## a-SiO2 with a surface OH coverage of 4.1 per nm², Mo(CO)6 adsorbed on a full inhibitor layer of (dimethylamino)dimethyl(octyl)silane (bound by SiMe2(nOct)(NMe2) + H* → SiC10H23* + C2H7N; 2.8 per nm²), less one molecule per cell,, surface cell area 1.45 nm²
HSE06-D3(BJ)//r2SCAN+rVV10 results
remark: not checked against measurements; a better pose may have been missed; one patch of a glass that a learned potential made; the reference layer relaxed to a lower form; the slab has a lower form
adsorption energy for molecular (undissociated) adsorption, negative if favorable: -0.55 eV

## bare Ru(0001), tricarbonyl(trimethylenemethane)ruthenium adsorbed on a full inhibitor layer of 1-hexene (bound by BuCHCH2 → C6H11* + ½ H2; 4.4 per nm²), less one molecule per cell,, 1.57 nm² cell
optB88-vdW//r2SCAN+rVV10 results
remark: not checked against measurements; it binds more strongly between the inhibitors
adsorption energy for molecular (undissociated) adsorption, negative if favorable: -1.01 eV